{"compound": "Bi1 Pb1 Pd1", "space_group": "I4mm", "system": "+1.5% biaxial strain parallel to (001)", "method": "rVV10", "remark": "doubtful: it includes the strain energy of another functional's geometry", "elastic strain energy [meV/atom]": -8.315}